Simulation summary

We ran r²SCAN+rVV10 on ZrBr4 adsorbed on hydroxylated α-Al2O3(0001) with 15.3 × 10¹⁴ bridging OH per cm² (associative (non-dissociative) adsorption at 0.73 nm⁻²) and found that its deformation energy of the substrate is 1.80 eV, its E_def(adsorbate) is 3.23 eV, its interaction energy of the deformed adsorbate and surface is -7.78 eV, its non-local dispersion part of the adsorption energy is -0.67 eV, its change in zero-point energy upon adsorption is 0.02 eV and its highest-frequency harmonic mode of the adsorbate is 245 cm⁻¹.
When the reaction Hf* + 4 F* + 2 PMe3(g) → Hf vacancy + HfF4(PMe3)2(g) at a top Hf atom (originally bonded to 6 F) on a-HfF4 (surface unit cell of 1.39 nm²) is calculated with RPBE//r²SCAN+rVV10 (remark: not checked against measurements; one site of one small amorphous model), the ΔE_overall per atom removed is -0.05 eV.
We ran r²SCAN on HSE06 geometries on P on N's site in β-Si3N4 [P63/m] (charge +1, spin 1/2, on the N site with 3 Si at a mean 1.73 Å, about C3h symmetry, nucleus: N with 3 Si at 1.71 to 1.74 Å, 2.99 Å from the atom with the most spin, mean of 6 alike) (remark: this charge is never the stable one) and found that its e²Qq/h (¹⁴N) is -2.07 MHz and its ∫(ρ↑ − ρ↓) dV over the atom's Voronoi cell is 0.012 electrons.
When Cu_5 cluster on the bare buckled-dimer Ge(100) surface in its p(2×2) cell (most favorable lying-down configuration) is calculated with r²SCAN+rVV10, the shortest intracluster Cu–Cu distance is 2.39 Å, the minimum distance to surface Ge atoms is 2.35 Å, the total Bader charge of the cluster is 0.43 e, the μ_spin(cluster), Hirshfeld is 0.0 Bohr magnetons and the adhesion energy from a single-point free-cluster reference at the supported geometry (positive if bound) is 8.84 eV.